First-principles data

With r²SCAN, we obtain for rhombohedral In2 O6 Sc1 Y1 (R3, No. 146) a bulk over shear modulus of 2.53, a longitudinal sound speed of 6.62 km/s, a transverse sound speed of 3.37 km/s, a mean sound speed of 3.78 km/s, a Debye temperature of 479 K and a minimum lattice thermal conductivity of 1.3 W/(m K).
Calculations on Pd6AuBi (P4/mmm) with r²SCAN yield a states at the Fermi level per eV per atom of its element (Pd 4d) of 0.70, a states at the Fermi level per eV per atom of its element (Au 5d) of 0.20, a states at the Fermi level per eV per atom of its element (Bi 6s) of 0.13 and a states at the Fermi level per eV per atom of its element (Bi 6p) of 0.23.
Calculations on tetragonal Cu1 Pd14 Sc1 (P4/mmm, No. 123) with r²SCAN yield a states at the Fermi level of 1.18 per eV per atom.
Calculations on Ca3YMn3O3(BO3)4 (Pm) with r2SCAN+U yield a mean Bader charge (Ca) of 1.63 e, a mean Bader charge (Y) of 2.30 e, a mean Bader charge (Mn) of 1.85 e, a mean Bader charge (B) of 2.41 e and a mean Bader charge (O) of -1.49 e.
With r2SCAN+U+rVV10, we obtain for hexagonal I3 Ni1 Rb1 (P63/mmc, No. 194) an energy of formation of -0.83 eV per atom.
Calculations on tetragonal In1 P1 Te4 (P-42c, No. 112) with r2SCAN+rVV10 yield a calculated least direct gap of 0.63 eV and a calculated band gap with spin-orbit coupling of 0.56 eV.
With r²SCAN, we obtain for orthorhombic O7 Sb2 Sr2 (Imma, No. 74) a nearest neighbours (Sb–O) of 1.93 Å and a nearest neighbours (Sr–O) of 2.37 Å.
With r²SCAN, we obtain for orthorhombic S6 Sr1 Y4 (Cmcm, No. 63) a nearest neighbours (Y–S) of 2.66 Å and a nearest neighbours (Sr–S) of 2.92 Å.
Calculations on RaIn2O4 (P21/m) with r²SCAN yield a mean Bader charge (Ra) of 1.61 e, a mean Bader charge (In) of 1.90 e and a mean Bader charge (O) of -1.35 e.
With r²SCAN, we obtain for tetragonal Co1 Mn2 Ru1 (P4/mmm, No. 123) a mean Bader charge (Mn) of 0.56 e, a mean Bader charge (Co) of -0.46 e and a mean Bader charge (Ru) of -0.66 e.
Calculations on rhombohedral Ba3 F3 Se1 (R-3, No. 148) with r2SCAN+rVV10 shifted to the HSE06 gap yield a refractive index at 589 nm (across c) of 1.90 and a refractive index at 589 nm (along c) of 1.56.
Calculations on orthorhombic Ni1 Rh5 Ti2 (Pbam, No. 55) with r²SCAN yield a mean Bader basin volume (Ti) of 8.8 Å³, a mean Bader basin volume (Ni) of 11.8 Å³ and a mean Bader basin volume (Rh) of 15.8 Å³.
Calculations on orthorhombic Au1 Pd1 Rh1 Ti1 (Pmmm, No. 47) with r²SCAN yield an interband ε2 (3 eV) of 24 and an interband ε2 (5 eV) of 5.7.
With r²SCAN, we obtain for monoclinic La2 Ni3 Si2 (C2/m, No. 12) an absorption of a small sphere in water (400 to 700 nm) of 17 μm²/μm³ and an absorption of a small sphere in water (700 to 1350 nm) of 5.7 μm²/μm³.
With r²SCAN, we obtain for rhombohedral Mo1 Ti4 V2 (R-3m, No. 166) a nearest neighbours (V–V) of 2.67 Å, a nearest neighbours (Ti–Mo) of 2.68 Å and a nearest neighbours (Ti–V) of 2.68 Å.
Calculations on orthorhombic Au1 N1 Ta3 (Cmcm, No. 63) with r²SCAN yield a field gradient Vzz (N) of 0.86 ×10²¹ V/m², a field gradient's asymmetry (N) of 0.03, a quadrupole coupling size (N) of 0.426 MHz and a highest NQR line (N) of 0.323 MHz.
With r2SCAN+rVV10, we obtain for triclinic C13H17NO4 (P-1, No. 2) an electron density of states mass of 5.8 m_e, an effective density of conduction states at 300 K of 3.5e+20 per cm³, a distance to the next conduction band of 0.11 eV, a hole mass of 6.9 m_e, a hole density of states mass of 7.1 m_e and an effective density of valence states at 300 K of 4.8e+20 per cm³.
With r²SCAN, we obtain for hexagonal Ca1 La1 Rh4 Sn2 (P-6m2, No. 187) a colour CIELAB (L*) of 78, a colour CIELAB (a*) of 0.00, a colour CIELAB (b*) of 3 and a colour CIELAB (C*) of 3.
With r2SCAN+rVV10, we obtain for Fr2TlInCl6 (Fm-3m) a distance to the next valence band of 1.16 eV.
With r²SCAN, we obtain for tetragonal Ge2 Mg2 Y1 (I4/mmm, No. 139) an elastic constant (C11) of 114 GPa, an elastic constant (C12) of 43.5 GPa, an elastic constant (C13) of 43.0 GPa, an elastic constant (C33) of 120 GPa, an elastic constant (C44) of 12.9 GPa and an elastic constant (C66) of 43.8 GPa.
With r²SCAN, we obtain for Sr4CuTi3O12 (Im-3m) a mean spins with what they induce (Cu) of 1.4 μB.
With r²SCAN, we obtain for monoclinic Li4 O6 Pb1 Sn1 (C2, No. 5) a distance to the next valence band of 0.01 eV.
With r2SCAN+rVV10, we obtain for monoclinic Bi2 Sc6 Sn1 Te3 (C2/m, No. 12) a states at the Fermi level of 0.39 per eV per atom.
Calculations on orthorhombic Ni1 Rh1 Si1 (Pnma, No. 62) with r²SCAN yield a volume of 11.9 Å³ per atom.